DFT results

Q: What does HSE06 ΔSCF on r²SCAN geometries give for Sb(B) in zinc-blende boron arsenide (charge 0, atom: Sb with 4 As at 2.51 to 2.66 Å, part of the defect) (remark: such values missed their lab check, which had only other elements)?
A: The Sb 3d core-level shift with respect to Sb_B in the +2 charge state is -1.90 eV.

Q: What does r²SCAN+rVV10 give for one Cu atom on free-standing pristine monolayer 1T-ZrS2 (remark: this method missed its lab check; may not be converged)?
A: The transition-state energy for penetration relative to the free atom is -0.65 eV and the energy relative to bulk Cu at the transition state for passing through is 3.49 eV.

Task: estimate the vdW-DF2 result for HfCl4 on the bare aluminum (111) surface (adsorbed as the whole molecule, 0.91 per square nanometre) (remark: the same calculation in r2SCAN+rVV10 missed its lab check).
Answer: E_ad (negative values indicate attraction to the surface) -0.42 eV

Task: estimate the r²SCAN+rVV10 result for the reaction O-HfCl3* + iPrOH → O-HfCl2(OiPr)* + HCl (co-reactant's ligand exchange; following O-H* + HfCl4 → O-HfCl3* + HCl; the grafted Hf is bonded to one O and one OH of the surface) on α-cristobalite SiO2(101) terminated by 4.9 non-geminal single silanol groups per nm² (in-plane supercell area 1.63 nm²) (remark: not checked against measurements).
Answer: precursor-state adsorption energy before reaction (negative = bound) -1.24 eV, ΔE_rxn from the separated reactants to the separated products 0.01 eV, reaction energy at the most stable site found, from separated reactants to separated products -0.10 eV, product-complex energy relative to the separated reactants (products adsorbed, not yet desorbed) -0.35 eV and desorption energy of the gas-phase product 0.35 eV

Task: estimate the r²SCAN+rVV10 result for tetragonal (P42/nmc) Hf0.5Zr0.5O2 with Sr on 3.12% of the cation sites and compensating vacancies on 1.56% of the O sites (stress-free, one quasi-random Zr16Hf15SrO63 cell) (remark: not checked against measurements; the tetragonal cell is distorted, and is tetragonal only on average; the atoms moved further after the cell was relaxed, which leaves some stress).
Answer: shortest edge length of the pseudo-cubic unit cell 5.086 angstrom, b_pc (a_pc ≤ b_pc ≤ c_pc) 5.087 angstrom and pseudocubic long-axis length 5.189 angstrom

Q: What does detailed balance with unit sticking on optB88-vdW//rev-vdW-DF2 give for Al(C2H5)2Cl adsorbed on Al/Sc-terminated Al3Sc(111) (remark: the same calculation in rev-vdW-DF2 missed its lab check on binding energies)?
A: The common logarithm of the desorption rate coefficient k_des in s⁻¹ at 200 °C is -0.6, the common logarithm of the desorption rate coefficient k_des in s⁻¹ at 300 °C is 2.5 and the common logarithm of the desorption rate coefficient k_des in s⁻¹ at 400 °C is 4.7.

Task: estimate the PBEsol ΔSCF on r²SCAN+rVV10 geometries result for an I atom (in HfI3; bonded to Hf, and to Hf of the surface; one of 2 alike) of reacted HfI4 (split into HfI3 (on Hf and O) and I (on Hf)) on hydroxylated monoclinic HfO2(-111), with 2.3 terminal OH and 2.3 bridging OH per nm² (coverage 0.76 per nm²) (remark: its lab check passed, but had no case like this; other products may be lower).
Answer: I 3d5/2 binding energy (referenced to the vacuum level of the adsorbate-free surface, calibrated to one measured line) 624.49 eV

Task: estimate the LAK on r²SCAN geometries result for an O atom (bonded to 2 In and 1 Ga; to 3 In and 1 Ga without the defect; 2.90 Å from the defect) at an O vacancy holding one H (charge +1; as H on metal; the missing O was bonded to 2 In, 1 Ga and 1 Zn; nearest metals Zn at 1.8 Å, In at 2.0 Å, In at 2.1 Å, Ga at 2.8 Å and Ga at 3.5 Å) in amorphous In-Ga-Zn oxide (In:Ga:Zn = 3:1:2) (remark: such values missed their lab check; a learned potential made the glass).
Answer: NQCC C_Q for ¹⁷O 3.77 MHz

Q: What does GGA-PBEsol give for the band of the in-plane vibration of H bonded to three Ru (2 modes per cell) at the reacting site before the step F* + H* → HF (earlier: HF dissociates at a bond to H) on clean Ru(0001) (1.0 nm² per periodic cell) (remark: not checked against measurements)?
A: The surface-normal component of the infrared intensity per cell is 0.0 km/mol.

Task: estimate the CCSD(T)//ωB97X-D3(BJ) result for the gas-phase dissociative electron attachment e⁻ + Sb(vinyl) → Sb⁻ + C2H3 (remark: not checked against measurements).
Answer: thermodynamic threshold (T = 0 K) 1.39 eV

Task: estimate the rev-vdW-DF2//r²SCAN+rVV10 result for the reaction N-H* + SiMe3(NMe2) → N-SiMe3* + HNMe2 (SiMe3(NMe2) = (dimethylamino)trimethylsilane) on β-Si3N4(0001) with 6.0 Si-H and 6.0 NH per nm² (1.50 nm² cell) (remark: r2SCAN+rVV10 missed its lab check on barriers).
Answer: surface reaction barrier starting from the adsorbed state 2.07 eV and apparent barrier (transition state vs. separated reactants) 1.54 eV

Q: What does r²SCAN give for an O atom (neighbours In at 2.05 Å (which has 4 O), In at 2.16 Å (6 O), In at 2.16 Å (5 O); 3.52 Å from the defect) at an O vacancy (charge +1; the missing O was bonded to 4 In; nearest metals In at 1.9 Å, In at 2.2 Å, In at 2.3 Å, In at 2.6 Å and In at 3.6 Å) in amorphous In2O3 (remark: a learned potential made the glass; it may ionize in a larger cell; this form is never the stable one in HSE06)?
A: The s-orbital spin population in the atom's PAW sphere is 0.002 electrons and the p spin population ρ_p inside the atom's PAW sphere is 0.042 electrons.